First-principles data

PBEsol+DMFT run on SrFe2O6 (P-31m) (remark: not the ground state) finished: calculated VBM–CBM gap = 1.19 eV
PET-OMat-S (machine-learned potential) run on marcasite-type RhN₂, uniaxial strain ε = -0.8% along [010] finished: strain-induced change in total energy = 1.066 meV/atom, σ (uniaxial, tension positive) = -4.765 GPa
HSE06 run on C15 ScAl₂ finished: N(E) within ~0.2 eV of E_F = 0.469 states/eV per atom
PBEsol+D3(BJ) run on CH4N2O (P21212), at 2 GPa finished: electron effective mass m* = 1.84 m_e
r²SCAN-L run on Ti4NiRh (P4/mmm), -2% biaxial strain in the (001) plane finished: calculated VBM–CBM gap = 0.00 eV
TASK run on CsReCl₆ (#166), pressure: 1 GPa finished: N(E) within ~0.2 eV of E_F = 0.572 states/eV per atom, spin polarization near E_F = 100 %, largest atomic spin magnetic moment = 1.923 μ_B
MS-B86bl run on Ta₂Co₂Al (#127), +3% biaxial strain parallel to (001), zero out-of-plane strain (remark: doubtful) finished: strain-induced change in total energy = 32.73 meV/atom
HSE06 run on Mn₂SnAl (#123) (remark: doubtful: it includes the strain energy of another functional's geometry) finished: E_f = 0.30 eV per atom
r2SCAN run on rhombohedral V₂O₃, pressure: 9 GPa finished: N(E) within ~0.2 eV of E_F = 0.542 states/eV per atom, spin polarization near E_F = 100 %, largest atomic spin magnetic moment = 1.897 μ_B [expt.: V2O3 (R-3c) at ambient pressure: ordered moment 1.2 μB (for V)]
PBEsol+SOC run on Co₅Al₄Si (#123) finished: magnetization M = 0.12 μB per atom
TM run on CaZn (Pm-3m) finished: calculated VBM–CBM gap = 0.00 eV
MACE-MPA-0+D3(BJ) (machine-learned potential) run on Li2TiBr6 (P-31m) finished: lowest zone-center optical phonon frequency (negative if imaginary) = 62.32 1/cm
PET-OMat-S (machine-learned potential) run on Pb₄GeS₂Se₃ (#166) finished: average volume per atom = 27.3 A^3/atom
r²SCAN+rVV10 run on NbCrW₄CN₅ (#6) finished: average volume per atom = 10.1 A^3/atom
v2-sregTM run on TaSn2S2Se4 (C2/m) finished: N(E) within ~0.2 eV of E_F = 0.204 states/eV per atom
PBEsol run on Ca₂As₂O₇ (#2) finished: average volume per atom = 14.4 A^3/atom
SevenNet-0 (machine-learned potential) run on LiMnN (#31) (remark: doubtful: it relaxed to a cell whose proportions differ from the given one's by over 8%; without LO-TO splitting) finished: highest Γ-point phonon frequency = 556 1/cm
vdW-DF-C09 run on WCr₄Mo₂ (#166) finished: N(E) within ~0.2 eV of E_F = 0.675 states/eV per atom
PET-MAD-S 1.6 (machine-learned potential) run on Ba₂Pt₂Pd₂Sb₃ (#119) finished: lowest zone-center optical phonon frequency (negative if imaginary) = 41.96 1/cm
PBEsol run on MgBeSnPbP₄ (#39) finished: total-energy difference E − E(ordered I4̄) = 18.94 meV/atom
rVV10+SOC run on NiO₂ (#141) finished: N(E) within ~0.2 eV of E_F = 0.692 states/eV per atom
r2SCAN run on Au₃AgSn₃ (#8), biaxially strained by -1% in the (100) plane finished: lattice parameter along the a axis = 13.39 angstrom, lattice parameter b = 4.321 angstrom, c = 5.541 angstrom, theoretical density = 11.35 g/cm3, nearest-neighbor distance averaged over all atoms = 2.778 angstrom, smallest first-neighbour distance of tin = 2.716 angstrom
rVV10 run on GaSF (#156), pressure: 2 GPa finished: hole eff. mass (directional harmonic avg.) = 1.649 m_e
MACE-MPA-0 (machine-learned potential) run on In₂Al₂PAs₃ (#35), biaxially strained by -3% in the (001) plane finished: average volume per atom = 24.9 A^3/atom
SevenNet-0 (machine-learned potential) run on EuCuAs (#189) finished: energy relative to the I41md phase = 124.9 meV/atom
HSE06 run on Ti₄Al₃ (#191) finished: N(E) within ~0.2 eV of E_F = 0.388 states/eV per atom, G_VRH = 105.6 GPa, Young's modulus E in the Hill approximation = 247.0 GPa, elastic stiffness c11 = 280.8 GPa, elastic stiffness c12 = 43.49 GPa, elastic stiffness c13 = 61.91 GPa
PBEsol run on ordered Cd₀.₂₅Hg₀.₇₅Te (#121) finished: elastic stiffness c44 = 20.46 GPa, Poisson's ratio (Hill) = 0.349, longitudinal wave speed c_L in a polycrystal = 2.864 km s⁻¹, transverse wave speed c_T in a polycrystalline solid = 1.381 km s⁻¹, elastic Debye temperature θ_D = 142.1 K
AM05 run on YInCu₂Te₄ (#10) finished: average volume per atom = 27.1 A^3/atom
PBEsol run on AgAuBi₈ (#21) finished: RI at 589 nm = 2.790, RI at 193 nm = 0.667, optical constant k at λ = 193 nm = 1.988
LDA run on Ni₂CoPb (#216) finished: calculated VBM–CBM gap = 0.00 eV
MS1 run on CrTi₂SiC₄ (#156), at the lattice parameters of WTi₂SiC₄ finished: N(E) within ~0.2 eV of E_F = 0.083 states/eV per atom, spin polarization near E_F = 99.96 %, largest atomic spin magnetic moment = 2.117 μ_B
SevenNet-l3i5 (machine-learned potential) run on Al4CN2Se (I-42m) finished: bulk modulus B = 135 GPa